First-principles data

- trigonal AlCu2GaO4 [P-3m1], under 12 GPa pressure: WC calculated smallest direct gap 2.346 eV
- monoclinic O6Pb2SbY [C2/m]: M06-SX calculated smallest direct gap 3.783 eV
- Ca2SnTe3 [Immm]: LDA calculated smallest direct gap 1.194 eV
- monoclinic CaHf2O7Zr [C2]: revM06 calculated smallest direct gap 7.865 eV
- half-Heusler PdSbY [F-43m], ε_biax = -3.6% in the (001) plane, all other strains zero: B3LYP calculated smallest direct gap 1.809 eV
- hexagonal O4SiTi [P6_3mc]: r2SCAN+rVV10 calculated smallest direct gap 4.515 eV
- orthorhombic B2NP [Pmn2_1], -1.5% axial strain in the [010] direction: GLLB-SC calculated smallest direct gap 1.205 eV
- MgLa2TiO6 [C2/m]: MS1 calculated smallest direct gap 3.866 eV
- tetragonal Ge3O8Si [P-4], ε_biax = +2.4% in the (001) plane, all other strains zero: HSE06 calculated smallest direct gap 6.100 eV, total energy per atom referenced to zero strain 3.326 meV per atom, average in-plane normal stress (+ tensile, − compressive) 1.363 GPa
- monoclinic AgO5SSc [C2/c]: DD-RSH-CAM calculated smallest direct gap 6.156 eV
- rhombohedral As2Ga5P2Sb [R3m], +0.5% equibiaxial strain in (10-10): HSE06 calculated smallest direct gap 0.419 eV, total energy per atom referenced to zero strain 0.566 meV per atom, average in-plane normal stress (+ tensile, − compressive) 0.795 GPa
- trigonal F6SrZn2 [P-31m], +1% axial strain in the [1-100] direction: PBEsol calculated smallest direct gap 4.796 eV
- InGaAl2N4 [Amm2]: LC-ωPBE (remark: doubtful: the run may have ended in a false, metastable or unconverged electronic or spin state) calculated smallest direct gap 8.238 eV
- monoclinic BrC2N2Rb [C2/m]: TASK calculated smallest direct gap 6.535 eV
- Ag2WS4 [I-42m]: HSE06 calculated smallest direct gap 2.489 eV
- trigonal Cd5HgS3Se3 [P3m1]: HSE06 calculated smallest direct gap 1.208 eV
- cubic F6MgRb2Zn [Fm-3m]: HSE06 calculated smallest direct gap 8.096 eV
- Mg4TaNbN6 [Cm], at 7.5 GPa: r2SCAN calculated smallest direct gap 2.187 eV
- CsKNa2Te2 [P4mm], +2.4% biaxial strain in the (110) plane, other dimensions held: mBEEF calculated smallest direct gap 2.595 eV
- rhombohedral SeSr2Te [R-3m]: DD-RSH-CAM calculated smallest direct gap 3.616 eV
- trigonal Ag2CaS2 [P-3m1], at the lattice parameters of SrAg2S2: PBE0+SOC calculated smallest direct gap 2.491 eV
- Pb7SnTe8 [P4/mmm]: r2SCAN0 (remark: doubtful: the k-mesh, or the interpolation on it, may be too coarse) calculated smallest direct gap 1.591 eV
- Rb2PdSe2 [Immm]: GW (G0W0 from r2SCAN) calculated smallest direct gap 2.733 eV
- rhombohedral La2Se3 [R-3c]: DD-r2SCANH calculated smallest direct gap 3.603 eV; vs expt.: La2Se3 (I-43d): band gap = 2.3 eV